First-principles data

AlVSbO6 [P42nm] by r2SCAN+U → bandgap pressure coefficient αP 2.4 meV/GPa, calculated V(dE_g/dV) -0.56 eV, calculated V(∂Eg^dir/∂V) -0.36 eV, d(log moment)/d(log volume) 0.53, hydrostatic bulk modulus 235 GPa